{"compound": "Si8TaTi4Zr3", "space_group": "Pmm2, no. 25", "method": "MACE-MPA-0 (machine-learned potential)", "remark": "without LO-TO splitting", "highest zone-center phonon frequency [cm⁻¹]": 369}
{"compound": "CdI2-type iridium ditelluride", "method": "PBE+D3(BJ)", "remark": "without LO-TO splitting", "highest zone-center phonon frequency [cm⁻¹]": 177}
{"compound": "GaAl2PAs2", "space_group": "P3m1", "system": "+0.5% uniaxial strain along [0001]", "method": "GGA-PBEsol", "remark": "without LO-TO splitting", "highest zone-center phonon frequency [cm⁻¹]": 418}
{"compound": "MoSn2", "space_group": "P6_222, no. 180", "method": "GGA-PBE", "remark": "without LO-TO splitting", "highest zone-center phonon frequency [cm⁻¹]": 205}